First-principles data

PBEsol run on In₂GeSiO₇ in Cm, -3% (001) biaxial strain finished: hole effective mass (harmonic mean over directions) = 1.709 mₑ, ⟨σ∥⟩ (tension positive) = -5.790 GPa
GLLB-SC run on MoO₃ (molybdenum(VI) oxide), two-dimensional (2D) nanosheet, in-plane strain: +1.5%, biaxial finished: hole effective mass (harmonic mean over directions) = 1.421 mₑ
PBEsol run on α-cristobalite GeO2 in P41212 finished: hole effective mass (harmonic mean over directions) = 2.721 mₑ
PBEsol run on ordered In₀.₂Ga₀.₈P in I4̄, constrained to the InGa₄As₅ lattice finished: hole effective mass (harmonic mean over directions) = 0.114 mₑ
PBEsol run on Zr₂MgPbO₆ in P4/mmm (remark: doubtful) finished: hole effective mass (harmonic mean over directions) = 1.671 mₑ
PBEsol run on ordered Mg₀.₄Zn₀.₆O in Cm, strained +3% in shear between [010] and [001] finished: hole effective mass (harmonic mean over directions) = 0.760 mₑ, strain energy = 1.205 meV/atom, shear stress τ = 1.086 GPa
PW91 run on SrLi₄Se₂Br₂ in P4/mmm, +0.75% strain applied along the [110] axis finished: hole effective mass (harmonic mean over directions) = 0.845 mₑ
LDA run on ZrTiO4 in Cm, -0.8% uniaxial strain along [010] (remark: doubtful) finished: hole effective mass (harmonic mean over directions) = 4.517 mₑ
PBE+D3(BJ) run on InB₅N₆ in Amm2 (remark: doubtful: the gap is so narrow that the bands may be inverted) finished: hole effective mass (harmonic mean over directions) = 0.851 mₑ
PBE+D4 run on Cs₃Bi₂Br₉ (cesium bismuth bromide) in P3̄m1, +4.5% strain applied along the [11̄00] axis finished: hole effective mass (harmonic mean over directions) = 1.067 mₑ
PBEsol run on Cd₂Y₂KCsN₄ in I4̄2m (remark: doubtful: the gap is so narrow that the bands may be inverted) finished: hole effective mass (harmonic mean over directions) = 1.729 mₑ
PBEsol run on Al₃In₂BN₆ in Cm, constrained to the Ga₂Al₃BN₆ lattice (remark: doubtful) finished: hole effective mass (harmonic mean over directions) = 1.219 mₑ
LDA run on HfSn3S2Se6 in P3m1, +0.8% biaxial strain in the (0001) plane finished: hole effective mass (harmonic mean over directions) = 0.554 mₑ, strain energy = 1.189 meV/atom, ⟨σ∥⟩ (tension positive) = 1.009 GPa
AM05 run on defect chalcopyrite zinc thiogallate in I4̄, (001) plane strained biaxially by +2%, remaining dimensions unchanged finished: hole effective mass (harmonic mean over directions) = 0.484 mₑ, strain energy = 4.647 meV/atom, ⟨σ∥⟩ (tension positive) = 1.810 GPa
PBEsol run on Nb₂Zr₂SrBa₂O₁₂ in R3̄m finished: hole effective mass (harmonic mean over directions) = 1.332 mₑ
r2SCAN run on HfPbO₂S in P4/mmm, under an applied pressure of 12 GPa (remark: doubtful) finished: hole effective mass (harmonic mean over directions) = 0.188 mₑ